Simulation summary

| Formula | Space group | Case | Theory | Remark | Result |
|---|---|---|---|---|---|
| amorphous In-Ga-Zn oxide (In:Ga:Zn = 3:1:2) | - | O atom (bonded to 1 In and 2 Ga; to 1 In, 2 Ga and 1 Zn without the defect; 1.84 Å from the defect) at interstitial H (charge +1; as a hydroxyl; nearest metals Zn at 2.2 Å, Ga at 2.5 Å, Ga at 2.8 Å, Zn at 2.8 Å and In at 3.0 Å) | r2SCAN | not checked against measurements; a learned potential made the glass; without the cell's charged background, about 0.2 eV higher per unit of positive charge; with the core hole its sign may differ | initial-state O 1s binding-energy shift (relative to its element's mean in the defect-free film) -0.32 eV; initial-state O 1s binding-energy shift (relative to the same atom without the defect) -0.16 eV |
| β-Si3N4(0001) with 6.0 NH2 and 6.0 NH per nm² | - | surface N atom (bonded to 2 H and 2 Si; donating 2 H bonds to N; 1.4 Å below the adsorbate-free surface's top heavy atom) beside intact adsorbed GeCl4, coverage 0.67 per nm² | HSE06 ΔSCF on r2SCAN+rVV10 geometries | its lab check passed, but had no case like this; a bond of the surface opens | core-level N 1s binding energy (from the vacuum level of the adsorbate-free surface, calibrated to one measured line) 402.94 eV; core-level N 1s binding-energy shift (relative to the substrate's own line) 2.50 eV |
| dissociation of adsorbed SiH2 into SiH* and H* on Si-terminated t-MoSi2(112) (tetragonal) | - | - | harmonic transition-state theory on r2SCAN+rVV10//rev-vdW-DF2 | the same calculation in rev-vdW-DF2 missed its lab check on barriers; the surface itself rearranges; no saddle, as the path falls straight to the products | log10 of the forward rate constant in s⁻¹ (200 °C) 6.7; log10 of the forward rate constant in s⁻¹ (300 °C) 7.7; log10 of the forward rate constant in s⁻¹ (400 °C) 8.4; log10 of the backward rate constant in s⁻¹ (300 °C, per site at unit coverages) 5.3 |
| HfZrO4 | Pc | Fe on the Hf site, polar orthorhombic phase, Hf and Zr in alternate (001) planes, charge +2, spin 2, about C1 symmetry, nucleus: O with 1 Fe at 1.83 Å and 2 Zr at 2.14 to 2.22 Å, 1.83 Å from the atom with the most spin | DD-PBE0 on HSE06 geometries | a lower, rearranged state exists; the ground state is unsure | isotropic ¹⁷O hyperfine coupling a -4.62 MHz; axial ¹⁷O hyperfine coupling b (A∥ = a + 2b) 4.73 MHz; quadrupole coupling eQVzz/h of ¹⁷O -7.18 MHz; net spin on the atom (in its Voronoi cell) 0.036 electrons |
| atomic O adsorbed on Ru(0001), with a quarter layer of O in hcp hollows (2×2) | - | adsorbate density 0.99 nm^-2 | r2SCAN+rVV10 | not checked against measurements; a bond of the surface opens | adsorption energy (negative if bound) -5.40 eV; adsorption energy (against half a free O2 molecule) -2.57 eV |
| B-O bond-breaking reaction in wet etching of borosilicate glass (modeled as a B(OH)2-OSi(OH)3 cluster) by aqueous H2PO4⁻ | - | plus 3 explicit H2O, etchant conc. 1 M, proceeding associatively | LC-ωPBE-D3(BJ)/SMD//B3LYP-D4 | this method missed its lab check | Gibbs energy barrier at 25 °C (largest rise from the reactants or any minimum reached first) 37.5 kJ/mol; log10 of the Eyring rate per bond in s⁻¹ (25 °C, 1 mol/L of etchant) 6.2 |
| the gas-phase ion-pair formation e⁻ + B(OMe)2 → B(OMe)⁺ + OCH3⁻ + e⁻ | - | - | CCSD(T)//ωB97X-D3(BJ) | not checked against measurements | thermochemical threshold energy at 0 K 11.06 eV |
| amorphous indium gallium zinc oxide with an atomic ratio of In:Ga:Zn = 1:4:1 | - | Ga atom (bonded to 4 O; 2.87 Å from the defect) at interstitial H (charge -1; as H on metal; nearest metals Ga at 1.6 Å, Ga at 2.5 Å, In at 2.7 Å, Ga at 2.9 Å and Ga at 3.4 Å) | LAK on r2SCAN geometries | such values missed their lab check; a learned potential made the glass; usually not the lowest form at this charge | quadrupole coupling C_Q of ⁷¹Ga -14.9 MHz |